[ωB97M-V//ωB97X-D3(BJ)] gaseous YCl2(OSiMe3), name: dichloro(trimethylsiloxo)yttrium: change in cation energy upon geometry optimization from the neutral structure = -0.98 eV, anion relaxation energy (E_relaxed − E_neutral geometry) = -0.15 eV
[ωB97M-V//ωB97X-D3(BJ)] gaseous CrO2H(NMe2), name: (dimethylamido)hydridodioxochromium (remark: spin-contaminated): positive-ion energy change on relaxing from the neutral's geometry (ion undergoes rearrangement) = -3.41 eV
[ωB97M-V//ωB97X-D3(BJ)] gaseous MoCl4(thf)2, name: tetrachlorobis(tetrahydrofuran)molybdenum: change in cation energy upon geometry optimization from the neutral structure = -0.17 eV, anion relaxation energy (E_relaxed − E_neutral geometry) = -0.45 eV
[ωB97M-V//ωB97X-D3(BJ)] gaseous Te(NEtMe)2, name: bis(ethylmethylamido)tellurium (remark: the ion is at best metastable): change in cation energy upon geometry optimization from the neutral structure = -0.84 eV
[ωB97M-V//ωB97X-D3(BJ)] gaseous V(SMe)4, name: tetrakis(methanethiolato)vanadium: change in cation energy upon geometry optimization from the neutral structure = -0.46 eV, anion relaxation energy (E_relaxed − E_neutral geometry) = -0.54 eV
[ωB97M-V//ωB97X-D3(BJ)] gaseous B(iPr)3, name: triisopropylborane: change in cation energy upon geometry optimization from the neutral structure = -0.78 eV
[ωB97M-V//ωB97X-D3(BJ)] gaseous Cr(CO)5(SMe2), name: pentacarbonyl(dimethyl sulfide)chromium: change in cation energy upon geometry optimization from the neutral structure = -0.37 eV
[ωB97M-V//ωB97X-D3(BJ)] gaseous Ni(allyl)(hfac), name: (allyl)(hexafluoroacetylacetonato)nickel: positive-ion energy change on relaxing from the neutral's geometry (ion undergoes rearrangement) = -0.02 eV, anion relaxation energy (E_relaxed − E_neutral geometry) = -0.37 eV
[ωB97M-V//ωB97X-D3(BJ)] gaseous ScH(OiPr)2, name: hydridodiisopropoxoscandium: positive-ion energy change on relaxing from the neutral's geometry (ion undergoes rearrangement) = -2.20 eV, anion relaxation energy (E_relaxed − E_neutral geometry) = -0.19 eV
[ωB97M-V//ωB97X-D3(BJ)] gaseous Ta(CH2SiMe3)Cl4, name: tetrachloro(trimethylsilylmethyl)tantalum (remark: the ion is at best metastable): change in cation energy upon geometry optimization from the neutral structure = -1.11 eV